Calculations on PbZnCd2SSe3 in Pm, #6 with r2SCAN meta-GGA yield an enthalpy of formation of -0.7 eV per atom. With MS1, we obtain for dihafnium silicide in I4/mcm, #140 a DOS near EF (about ±0.4 eV) of 0.440 states/eV per atom. With r2SCAN meta-GGA, we obtain for HfNb2N3 in P-6m2 a DOS near EF (about ±0.4 eV) of 0.278 states/eV per atom. Calculations on V3WRu2 in Cmmm with r2SCAN meta-GGA yield an enthalpy of formation of -0.3 eV per atom.